First-principles data

## AlMe3 adsorbed on bare Ge(111), with adatoms and rest atoms (2×2), coverage 0.60 per nm², intact
rev-vdW-DF2//r2SCAN+rVV10 results
remark: the same calculation in r2SCAN+rVV10 missed its lab check; at best metastable, as a reacted form is lower in r2SCAN+rVV10
E_ads (vs. ½ Al2Me6): -0.36 eV

## AlMe2Cl adsorbed on α-cristobalite SiO2(101) with 4.9 Si-CH3 per nm², coverage 0.61 per nm², intact
r2SCAN+rVV10 results
remark: not checked against measurements
adsorption energy relative to ½ [AlMe2Cl]2: 0.27 eV